Calculated properties

DD-r2SCAN predicts that the Mg$_{\mathrm{Ga}}$–Li$_{\mathrm{Ga}}$ complex in wurtzite GaN (P6$_3$mc) (ground-state configuration in each charge state) (remark: not checked against measurements) has a lowest principal value of the force dipole tensor at defect charge q = -1, Fermi level at the top of the valence band (positive when it dilates the crystal) of 5.8 eV, an intermediate principal component of the defect elastic dipole in charge state -1, Fermi energy at the valence-band maximum, positive for a defect that expands the host of 8.6 eV and a maximum eigenvalue of the elastic dipole tensor P$_{ij}$ for q = -1 and E$_F$ = E$_{VBM}$ (positive = expansive) of 10.1 eV.

HSE06 predicts that Os on Ti's site in rutile TiO2 (P42/mnm) (net spin 1 μB at charge -1 and 0 μB at charge -2) (remark: the spin is unsure; depends on the cell's size; the host also self-traps holes; such values missed their lab check) has an emission linewidth at 0 K for hole capture by the -2 charge state of 0.39 eV.

HSE06 ΔSCF on r2SCAN geometries gives an O atom (neighbours Zn at 2.03 Å (which has 5 O), In at 2.06 Å (5 O), In at 2.14 Å (5 O), In at 2.34 Å (6 O)) in non-crystalline In–Ga–Zn oxide with [In]:[Ga]:[Zn] = 5:1:6 (non-defective cell, melt-quench realization 5) (remark: not checked against measurements; a learned potential made the glass) an O 1s core-level binding energy shift relative to the O average in the defect-free film of 0.06 eV.

RPBE on r2SCAN geometries predicts that Pd-site Zr in amorphous Pd$_{80}$Si$_{20}$ (averaged over sites) (remark: not checked against measurements; a learned potential made the glass; some hops end in hardly any well; sites were chosen for an easy hop of the host's atom) has a vacancy-mediated migration barrier into an adjacent Pd vacancy of 0.37 eV.

r2SCAN+rVV10 predicts that the band of the C-O stretch of CO bonded to Co and Ir (one mode per cell) at the reacting site after the step CoCp(CO)2 → Co(C5H5)(CO)* + CO* on clean (111) surface of iridium (supercell cross-section 1.0 nm²) (remark: the product may have lower forms) has a mean length of the bonds involved in the stretch of 1.177 Å and a bond-projected interatomic force constant in Cartesian coordinates of 79.7 eV/Å².

G0W0@ωB97X-D3(BJ)//ωB97X-D3(BJ) predicts that gaseous Zn(O2CH) (name: (formato)zinc) (remark: not checked against measurements) has a binding energy of occupied level 1 counted down from the HOMO, degenerate levels counted once of 8.5 eV, a binding energy of occupied level 2 counted down from the HOMO, degenerate levels counted once of 11.1 eV, a binding energy of occupied level 3 counted down from the HOMO, degenerate levels counted once of 11.4 eV, a binding energy of occupied level 4 counted down from the HOMO, degenerate levels counted once of 11.5 eV, a binding energy of occupied level 5 counted down from the HOMO, degenerate levels counted once of 12.3 eV and a binding energy of occupied level 6 counted down from the HOMO, degenerate levels counted once of 12.9 eV.

r2SCAN+rVV10 predicts that an N atom (bonded to N, and to 2 Cu of the surface) of intact adsorbed N2O on clean (100) surface of copper (surface coverage 0.99 nm⁻²) (remark: at best metastable, as a reacted form is lower) has an interatomic distance between bonded N atoms of 1.26 Å, a shortest N(adsorbate)–Cu(surface) bond length of 1.89 Å, a longest N–Cu bond length to the surface of 1.94 Å and a height relative to the topmost heavy atom of the surface before adsorption of 1.3 Å.

HISS + transition-state theory with a kT/h prefactor gives V_O defect in the interface region of HfSiO$_4$ on Si(001) (7.1 Å into the amorphous HfSiO4 from interface 1, the upper (001) face of Si against HfSiO4, total charge +1, reaction: H in the O vacancy → the vacancy + H on a nearby anion) (remark: one path at one site in one model; not checked against measurements) a common logarithm of the forward rate coefficient in s⁻¹, with zero-point correction, at 125 °C of -23.2 and a common logarithm of the forward rate coefficient in s⁻¹, with zero-point correction, at 400 °C of -8.2.

PBE0-D3(BJ)//ωB97X-D3(BJ) gives gaseous Ni(tmeda)(OOH)Cl (tmeda: tetramethylethylenediamine) an energy of the singlet state with respect to the triplet state of 36.8 kJ mol⁻¹.

r2SCAN+rVV10 predicts that a bilayer of GaSe-type In2SSe (S-In-In-Se from the bottom) on GaSe-type In2SSe (Se-In-In-S from the bottom) in AbbA AccA stacking (stacking listed bottom to top, anions in uppercase) (remark: not checked against measurements) has an energy difference from the AbbA BaaB stacking of 95.58 meV per unit cell and a van der Waals gap (distance between facing atomic planes) of 3.782 Å.

r²SCAN gives an O vacancy with added N near the interface of amorphous SiO2 on amorphous InGaZnO4 (3.3 Å into the amorphous InGaZnO4 from interface 1) (remark: one site in one model; includes a wider rearrangement of the stack; a lower structure may be missing; the passivant doesn't stay bonded at the defect; an unsure charge correction; not checked against measurements) a defect passivation energy, N$_2$ molecule reference, mid-gap Fermi level of amorphous InGaZnO$_4$ (negative = energy released) of 0.03 eV and an energy change on passivation from NH$_3$, evolving 3/2 H$_2$, with the Fermi level at midgap of amorphous InGaZnO$_4$ (exothermic < 0) of 1.02 eV.

transition-state theory on HSE06-D3(BJ)//r2SCAN+rVV10 with a ωB97M-V cluster correction gives the reaction N-SiH2(NHtBu)* + NH2 → N-SiH(NHtBu)* + NH3 (hydrogen abstraction by a radical; following N-H* + SiH2(NHtBu)2 → N-SiH2(NHtBu)* + tBuNH2; the grafted Si is bonded to one NH of the surface) on β-Si$_3$N$_4$(0001) with respective NH$_2$ and NH surface densities of 6.0 and 6.0 nm⁻² (slab area 1.50 nm² per cell) (remark: not checked against measurements) a base-10 logarithm of the forward reaction rate (s⁻¹ per vacant site) for the gaseous reactant at 1 Torr and 100 °C of 2.8, a base-10 logarithm of the forward reaction rate (s⁻¹ per vacant site) for the gaseous reactant at 1 Torr and 200 °C of 2.9, a base-10 logarithm of the forward reaction rate (s⁻¹ per vacant site) for the gaseous reactant at 1 Torr and 300 °C of 2.9, a base-10 logarithm of the forward reaction rate (s⁻¹ per vacant site) for the gaseous reactant at 1 Torr and 400 °C of 3.0, a log10 of the rate constant (s⁻¹) for reaction from the adsorbed state at 100 °C of 9.5 and a log10 of the rate constant (s⁻¹) for reaction from the adsorbed state at 200 °C of 10.0.

r2SCAN+rVV10 predicts that a surface Ni atom (bonded to H and 9 Ni; level with the adsorbate-free surface's top heavy atom; one of 2 alike) beside the adsorbed product of the step NH3 → NH2* + H* (NH3 dissociates at a bond to H) on bare Ni(111) (coverage 1.20 per nm²) (remark: the product may have lower forms) has a length of the Ni–H bond of 1.69 Å, a shortest Ni-Ni bond distance of 2.42 Å and an upper end of the Ni–Ni bond-length range of 2.50 Å.

BEEF-vdW on rev-vdW-DF2 geometries predicts that an ordered monolayer of the phosphonic acid C10H6F17O3P (R-PO(OH)2 → RPO3H* + ½ H2, R = 1H,1H,2H,2H-perfluorodecyl) on bare θ-TaN(0001), ending in Ta (3.84 molecules per nm², 2 per cell) (remark: not checked against measurements; the uncoated surface has a lower, rebuilt form; a head's P has sunk onto the metal, so it's no plain phosphonate; a packing that reacted further is lower, so the layer may not last; a proton has passed between the heads, so the equation gives their average form) has a monolayer formation energy per molecule from the uncoated substrate and the vapor (negative values favorable) of -3.56 eV.

HSE06 predicts that the Ti$_{\mathrm{Al}}$–Ge$_{\mathrm{Al}}$ complex in wurtzite AlN (P6$_3$mc) (charge +1, spin 1/2, about Cs symmetry, nucleus: Al with 4 N at 1.87 to 1.90 Å, 2.97 Å from the atom with the most spin, mean of 2 alike) has a ²⁷Al quadrupolar coupling constant of 3.45 MHz, a η$_Q$ of 0.68 and a spin density integrated over the atom's Voronoi cell of 0.003 electrons.

r2SCAN+rVV10 predicts that the reaction PH2C(CH3)3(g) → PH2* + C(CH3)3* (dissociative adsorption; PH2 goes to the Ge rest atom and C(CH3)3 to the Ge adatom) at an adatom and the nearest rest atom (bare Ge and bare Ge) on bare Ge(111)-(2×2) surface with adatoms (periodic surface cell, 1.66 nm²) (remark: not checked against measurements) has a ΔE$_{ads}$ before reaction (negative if bound) of -0.82 eV.

r2SCAN+rVV10 + transition-state theory with a kT/h prefactor predicts that an ordinary near-interfacial Si-Si bond in atomistic model 3 of SiO$_2$ on a Si(001) substrate (1.6 Å into the Si from interface 1, total charge 0, reaction: Si-Si + H2S → Si-SH + H-Si) (remark: one path at one site in one model; an end point may not be fully relaxed; more than one step, with one saddle converged; the products have a lower arrangement; not checked against measurements) has a log10(k$_{rev}$/s⁻¹) with zero-point energy correction at 125 °C of 0.7 and a log10(k$_{rev}$/s⁻¹) with zero-point energy correction at 400 °C of 5.9.

rev-vdW-DF2 gives an ordered monolayer of the sulfonic acid C8H18O3S (R-SO3H → RSO3* + H*, R = octyl, H* on a surface anion) on bare rutile SnO2(110) (2.33 molecules per nm², 1 per cell) (remark: sensitive to the slab's thickness) a tail gauche bond count of 0 per cell, an average number of bonds formed with the substrate of 2 per molecule and an average length of the bonds between the molecule's oxygen and surface tin of 2.17 Å.

HSE06 ΔSCF on HSE06+D3(BJ) geometries gives an S atom (bonded to 3 Mo at 2.35 to 2.36 Å; 3.1 Å from the defect's centre; 1.6 Å into the monolayer MoS2 from the other interface) at an S vacancy (charge +1; spin moment 1 μB; 1.5 Å into the monolayer MoS2 from the interface) in a stack of amorphous HfO$_2$ film on a monolayer of MoS$_2$ (remark: atoms' shifts narrowly missed their lab check; one small model of the interface; the mean of any spin-split line; includes a move of the unpaired electrons, which photoemission may not show) a chemical shift of the S 2p line relative to its mean in defect-free monolayer MoS$_2$ of 0.16 eV.

RPBE//rev-vdW-DF2 predicts that the reaction Pt(CH3)3(Cp)* → Pt(CH3)2(Cp)* + CH3* on Si-terminated PtSi(011) (axes b < a < c) precovered with 3.8 CH3 per nm² (cell cross-section 1.58 nm^2) (remark: the saddle is mainly another motion than the bond's breaking; it binds differently on the clean surface) has a transition-state destabilization relative to the clean surface, both energies referenced to the gas (positive = less stable) of 0.46 eV.

r2SCAN ΔSCF gives a C atom (bonded to 5 Ti at 2.00 to 2.11 Å; 2.0 Å from the defect's centre; 2.2 Å into the electrode from the electrode's other outer plane) at a Ti vacancy (4.1 Å into the electrode from the electrode's outer plane) in a stack of Ti$_3$AlC(001)/monoclinic HfO$_2$(001)/Ti$_3$AlC(001) (remark: atoms' shifts narrowly missed their lab check; one small model of the interface; the stack's own moments are left out) a C 1s core-level shift (CLS) referenced to the same atom in the defect-free cell of -0.39 eV.

B3LYP-D4/C-PCM with no outer waters gives Co(C$_2$H$_7$O$_7$P$_2$)(H$_2$O)$_4$²⁺ (aq) (octahedral, singlet, ligand bound by 2 phosphoryl O, protonated at alcohol O and phosphoryl O ×3; ligand, in any protonation state: 1-hydroxyethane-1,1-diphosphonate) a largest harmonic wavenumber of 3769 1/cm.

optB88-vdW//rev-vdW-DF2 predicts that the decomposition of Ta(CH$_3$)$_3$Cl$_2$* to Ta(CH$_2$)(CH$_3$)$_2$Cl$_2$* + H* over silicon-terminated TaSi$_2$(10-12) with preadsorbed chlorine (7.9 atoms/nm²) (cell cross-section 1.53 nm^2) (remark: the same calculation in rev-vdW-DF2 missed its lab check on clean surfaces' barriers; the surface itself rearranges; counts from the reactant's rearranged layer; the top may be too high, as its layer is in a higher form than the reactant's; may include a further rebuilding of the surface; it binds differently on the clean surface) has a transition-state destabilization relative to the clean surface, both energies referenced to the gas (positive = less stable) of 2.33 eV.

PBE0-D3(BJ) on r2SCAN+rVV10 geometries gives the reaction Si-O + HF → Si-F + H-O of one molecule with one Si-O bond in Y$_2$Si$_2$O$_7$ in non-crystalline form (arithmetic mean across 2 typical bonds) (remark: barely checked against measurements; a learned potential made the glass; probably about 0.2 eV too low, to judge by coupled cluster on molecules; the search is unsure in glasses with a metal; many such bonds gave no path; at some sites a higher saddle may lie on the way; at some sites the H passes by way of another atom) a saddle-point energy (isolated molecule + pristine glass taken as zero) of 1.41 eV.